{"formula": "K3AlGa2O6", "sg": "C2/m", "xc": "r2SCAN", "ΔE_f [eV/atom]": -2.13}
{"formula": "RuAgBi2O6", "sg": "R3", "xc": "PBEsol", "ΔE_f [eV/atom]": -0.94}